[r2SCAN+rVV10] sodium beryllium phosphate (NaBePO₄) (space group P2₁/c): magnetic moment = 0.00 μB/atom
[r2SCAN+rVV10] CsSrPSe₂S₂ (space group Pnma): magnetic moment = 0.00 μB/atom
[r2SCAN+rVV10] lead chloride iodide (PbICl) (space group P-62m): magnetic moment = 0.00 μB/atom
[PBEsol] CsKS (space group Pnma): magnetic moment = 0.00 μB/atom
[r2SCAN] Re8RuAl2Si3 (space group P4/mmm): magnetic moment = 0.00 μB/atom
[r2SCAN] PdCuZn (space group Cmcm): magnetic moment = 0.00 μB/atom
[r2SCAN+rVV10] K2Pb2O3 (space group I213): magnetic moment = 0.00 μB/atom
[r2SCAN] Zr₃ReIn (space group I4mm): magnetic moment = 0.00 μB/atom
[r2SCAN] Ba₅Cd₂Ga₃Pb (space group P-6m2): magnetic moment = 0.00 μB/atom
[r2SCAN] In₃AlSe₅S (space group Pm): magnetic moment = 0.00 μB/atom
[r2SCAN+rVV10] La3TlO (space group Pm-3m): magnetic moment = 0.00 μB/atom
[r2SCAN] BaPdGa3 (space group Cmcm): magnetic moment = 0.00 μB/atom
[r2SCAN] Ca₈Sb₄H₂O (space group I4/mmm): magnetic moment = 0.00 μB/atom
[r2SCAN+rVV10] CuHfTaSe₅ (space group Cmc2₁): magnetic moment = 0.00 μB/atom
[r2SCAN] cobalt phosphorus trisulfide (CoPS₃) (space group C2/m): magnetic moment = 0.00 μB/atom
[HSE06] CaB2C4 (space group Amm2): magnetic moment = 0.00 μB/atom
[r2SCAN] Na5CuO2Te (space group P4/mmm): magnetic moment = 0.00 μB/atom
[r2SCAN] ZrTiAl₄ (space group R-3m): magnetic moment = 0.00 μB/atom
[PBEsol] ThMg₃C (space group Cmcm): magnetic moment = 0.00 μB/atom
[r2SCAN] Sn5AsSe4 (space group I4/m): magnetic moment = 0.00 μB/atom
[r2SCAN] Tl₄BS₃Br (space group R3m): magnetic moment = 0.00 μB/atom
[r2SCAN] rock salt ZrSe: magnetic moment = 0.00 μB/atom
[r2SCAN] NaBa₄Bi₃O₁₂ (space group Im-3m): magnetic moment = 0.00 μB/atom
[r2SCAN+rVV10] PtCu3 (space group Pm-3m): magnetic moment = 0.00 μB/atom
[r2SCAN] Li₃ZnSi (space group R3m): magnetic moment = 0.00 μB/atom
[r2SCAN] potassium difluoroiodate (KIO₂F₂) (space group P-4): magnetic moment = 0.00 μB/atom
[r2SCAN+rVV10] RbLiCrO₄ (space group P31c): magnetic moment = 0.00 μB/atom
[optB86b-vdW] sodium antimony disulfide (NaSbS₂) (space group Pm): magnetic moment = 0.00 μB/atom
[r2SCAN] HgZn₂(PO₄)₂ (space group P-1): magnetic moment = 0.00 μB/atom
[r2SCAN] SrIn₃ (space group Pm-3m): magnetic moment = 0.00 μB/atom
[r2SCAN+rVV10] sodium trisilicate (Na₂Si₃O₇) (space group Cmc2₁): magnetic moment = 0.00 μB/atom
[rev-vdW-DF2] AuBrCl₂ (space group C222₁): magnetic moment = 0.00 μB/atom